Calculated properties

With SevenNet-l3i5 (machine-learned potential), we obtain for CoNiPd2 (P-6m2) a bulk elastic modulus of 172 GPa.
Calculations on rhombohedral GdOH (R-3m, #166) ((0001) in-plane biaxial strain of -1.5%) with GGA-PBEsol yield a unit cell dimension a of 3.739 Å, a unit-cell parameter c of 18.89 Å, a ρ of 7.592 g/cm3, an average nearest-neighbor distance of 2.267 Å, a shortest O nearest-neighbour distance of 2.236 Å and a maximum first-shell bond length around oxygen of 2.359 Å.
Calculations on monoclinic SrCaTeO5 (Cm, #8) with GGA-PBEsol yield a modulus of rigidity (Hill average) of 23.58 GPa, a polycrystalline Young's modulus (Hill) of 65.19 GPa, a Hill-averaged Poisson ratio of 0.383, a polycrystalline P-wave velocity of 5.298 km s⁻¹ and a vt (polycrystal) of 2.311 km s⁻¹.
With r²SCAN, we obtain for orthorhombic TaMoIrRh (Pmmm, #47) a ΔEf of -0.4 eV per atom.